Crystal; Space group; Case; Method; Remark; Result
ZrO2 (zirconia); P42/nmc; tetragonal structure, in shear on (011) along [100], other stresses relaxed; r2SCAN meta-GGA; -; "energy increase ΔE relative to the unsheared crystal at 1.4% shear strain 0.5 meV atom⁻¹; energy increase ΔE relative to the unsheared crystal at 2.4% shear strain 1.3 meV atom⁻¹; energy increase ΔE relative to the unsheared crystal at 3% shear strain 1.8 meV atom⁻¹; energy increase ΔE relative to the unsheared crystal at 3.5% shear strain 2.3 meV atom⁻¹; energy increase ΔE relative to the unsheared crystal at 3.9% shear strain 2.7 meV atom⁻¹; energy increase ΔE relative to the unsheared crystal at 4.4% shear strain 3.1 meV atom⁻¹"
Mo (molybdenum); Im-3m; tensile axis ∥ [221], all other σij = 0; r2SCAN meta-GGA; past the first instability in r2SCAN; "deformation energy ΔE at 22.5% strain in tension 418.5 meV atom⁻¹; deformation energy ΔE at 25% strain in tension 491.7 meV atom⁻¹; deformation energy ΔE at 27.5% strain in tension 563.5 meV atom⁻¹"
Pt; Fm-3m; in shear on (111) along [-1-12], other stresses relaxed; r2SCAN meta-GGA; "a lower, probably false magnetic state was set aside; past the first instability in r2SCAN"; "energy increase ΔE relative to the unsheared crystal at 7% shear strain 11.1 meV atom⁻¹; energy increase ΔE relative to the unsheared crystal at 10.5% shear strain 22.5 meV atom⁻¹; energy increase ΔE relative to the unsheared crystal at 12.2% shear strain 28.8 meV atom⁻¹; energy increase ΔE relative to the unsheared crystal at 14% shear strain 35.4 meV atom⁻¹; energy increase ΔE relative to the unsheared crystal at 15.8% shear strain 42.1 meV atom⁻¹; energy increase ΔE relative to the unsheared crystal at 17.5% shear strain 48.5 meV atom⁻¹"
TiN (titanium nitride); Fm-3m; tensile axis ∥ [221], all other σij = 0; r2SCAN meta-GGA; -; "deformation energy ΔE at 1% strain in tension 1.4 meV atom⁻¹; deformation energy ΔE at 2.5% strain in tension 8.5 meV atom⁻¹; deformation energy ΔE at 5% strain in tension 32.5 meV atom⁻¹; deformation energy ΔE at 7.5% strain in tension 70.4 meV atom⁻¹; deformation energy ΔE at 10% strain in tension 120.3 meV atom⁻¹; deformation energy ΔE at 12.5% strain in tension 180.1 meV atom⁻¹"
Ir (iridium); Fm-3m; under uniaxial compression along [100], all other stress components relaxed; r2SCAN meta-GGA; past the first instability in r2SCAN; "stored elastic energy at 10% strain in compression 235.8 meV atom⁻¹; stored elastic energy at 12% strain in compression 336.5 meV atom⁻¹; stored elastic energy at 14% strain in compression 448.5 meV atom⁻¹; stored elastic energy at 15% strain in compression 505.9 meV atom⁻¹; stored elastic energy at 16% strain in compression 561.5 meV atom⁻¹"
AlN; P63mc; ordered alloy with Ga on 1 of 6 Al sites, wurtzite structure, neutral Al5GaN6 cell of symmetry P31m, in shear on (10-10) along [-12-10], other stresses relaxed; r2SCAN meta-GGA; -; "energy increase ΔE relative to the unsheared crystal at 21% shear strain 164.7 meV atom⁻¹; energy increase ΔE relative to the unsheared crystal at 24.5% shear strain 211.9 meV atom⁻¹; energy increase ΔE relative to the unsheared crystal at 26.2% shear strain 235.5 meV atom⁻¹; energy increase ΔE relative to the unsheared crystal at 28% shear strain 258.4 meV atom⁻¹"
Rh (rhodium); Fm-3m; tensile axis ∥ [210], all other σij = 0; r2SCAN meta-GGA; -; "deformation energy ΔE at 1% strain in tension 1.6 meV atom⁻¹; deformation energy ΔE at 2.5% strain in tension 9.7 meV atom⁻¹; deformation energy ΔE at 5% strain in tension 35.9 meV atom⁻¹; deformation energy ΔE at 7.5% strain in tension 73.7 meV atom⁻¹; deformation energy ΔE at 8.8% strain in tension 95.2 meV atom⁻¹; deformation energy ΔE at 10% strain in tension 117.1 meV atom⁻¹"
GaN (gallium nitride); P63mc; periodically ordered alloy containing 1 Cd_Ga per 8 Ga lattice sites, wurtzite, charge-neutral Ga7CdN8 supercell, space group P3m1, (10-10)[-12-10] shear, other stress components relaxed; r2SCAN meta-GGA; run without spin, though a magnetic state lies lower at the highest stress; "energy increase ΔE relative to the unsheared crystal at 1.4% shear strain 0.6 meV atom⁻¹; energy increase ΔE relative to the unsheared crystal at 3.5% shear strain 3.6 meV atom⁻¹; energy increase ΔE relative to the unsheared crystal at 7% shear strain 14.3 meV atom⁻¹; energy increase ΔE relative to the unsheared crystal at 10.5% shear strain 32.0 meV atom⁻¹; energy increase ΔE relative to the unsheared crystal at 14% shear strain 56.7 meV atom⁻¹; energy increase ΔE relative to the unsheared crystal at 17.5% shear strain 87.9 meV atom⁻¹"
Ta (tantalum); Im-3m; tensile axis ∥ [210], all other σij = 0; r2SCAN meta-GGA; -; "deformation energy ΔE at 15% strain in tension 152.5 meV atom⁻¹; deformation energy ΔE at 17.5% strain in tension 195.7 meV atom⁻¹; deformation energy ΔE at 18.8% strain in tension 217.3 meV atom⁻¹; deformation energy ΔE at 20% strain in tension 237.5 meV atom⁻¹"
Si (silicon); Fd-3m; uniaxial strain εzz, z ⊥ (110), εxx = εyy = εxy = 0; r2SCAN meta-GGA; -; "deformation energy ΔE at 1.2% strain in tension 1.8 meV atom⁻¹; deformation energy ΔE at 3% strain in tension 10.7 meV atom⁻¹; deformation energy ΔE at 6% strain in tension 40.6 meV atom⁻¹; deformation energy ΔE at 9% strain in tension 86.7 meV atom⁻¹; deformation energy ΔE at 12% strain in tension 145.9 meV atom⁻¹; deformation energy ΔE at 15% strain in tension 215.5 meV atom⁻¹"
Au (gold); Fm-3m; tensile axis ∥ [100], all other σij = 0; r2SCAN meta-GGA; past the first instability in r2SCAN; "deformation energy ΔE at 25% strain in tension 155.2 meV atom⁻¹; deformation energy ΔE at 27.5% strain in tension 184.6 meV atom⁻¹; deformation energy ΔE at 30% strain in tension 214.7 meV atom⁻¹; deformation energy ΔE at 32.5% strain in tension 245.0 meV atom⁻¹; deformation energy ΔE at 35% strain in tension 274.9 meV atom⁻¹; deformation energy ΔE at 37.5% strain in tension 304.0 meV atom⁻¹"
AuAl2 (purple plague); Fm-3m; fluorite lattice, pulled along [100], free to deform laterally and in shear; r2SCAN meta-GGA; past the first instability in r2SCAN; "deformation energy ΔE at 17.5% strain in tension 115.4 meV atom⁻¹; deformation energy ΔE at 20% strain in tension 149.1 meV atom⁻¹; deformation energy ΔE at 22.5% strain in tension 187.1 meV atom⁻¹; deformation energy ΔE at 25% strain in tension 228.1 meV atom⁻¹; deformation energy ΔE at 27.5% strain in tension 272.0 meV atom⁻¹; deformation energy ΔE at 30% strain in tension 318.4 meV atom⁻¹"
CoSi2 (cobalt disilicide); Fm-3m; fluorite-type structure, in uniaxial strain normal to (100), lateral lattice held; r2SCAN meta-GGA; run without spin, though a magnetic state lies lower at the highest stress; "deformation energy ΔE at 18% strain in tension 227.3 meV atom⁻¹; deformation energy ΔE at 21% strain in tension 292.7 meV atom⁻¹; deformation energy ΔE at 24% strain in tension 362.1 meV atom⁻¹"
GaAs (gallium arsenide); F-43m; under uniaxial compression along [111], all other stress components relaxed; r2SCAN meta-GGA; -; "stored elastic energy at 0.8% strain in compression 0.6 meV atom⁻¹; stored elastic energy at 2% strain in compression 4.0 meV atom⁻¹; stored elastic energy at 4% strain in compression 16.6 meV atom⁻¹; stored elastic energy at 6% strain in compression 38.0 meV atom⁻¹; stored elastic energy at 8% strain in compression 68.4 meV atom⁻¹; stored elastic energy at 10% strain in compression 107.7 meV atom⁻¹"
Al2O3 (alumina); R-3c; corundum phase, strained along the (10-10) normal, zero transverse strain; r2SCAN meta-GGA; -; "deformation energy ΔE at 1.2% strain in tension 1.9 meV atom⁻¹; deformation energy ΔE at 3% strain in tension 11.2 meV atom⁻¹; deformation energy ΔE at 6% strain in tension 42.2 meV atom⁻¹; deformation energy ΔE at 9% strain in tension 88.5 meV atom⁻¹; deformation energy ΔE at 12% strain in tension 145.5 meV atom⁻¹; deformation energy ΔE at 13.4% strain in tension 173.5 meV atom⁻¹"
Ti; P63/mmc; in tension along [10-10], other stresses relaxed; r2SCAN meta-GGA; "in r2SCAN the structure is unstable, or nearly so, even before it's strained; run without spin, though a magnetic state lies lower at the highest stress"; "deformation energy ΔE at 15% strain in tension 111.4 meV atom⁻¹; deformation energy ΔE at 17.5% strain in tension 139.8 meV atom⁻¹; deformation energy ΔE at 20% strain in tension 169.0 meV atom⁻¹; deformation energy ΔE at 22.5% strain in tension 197.7 meV atom⁻¹; deformation energy ΔE at 25% strain in tension 224.8 meV atom⁻¹"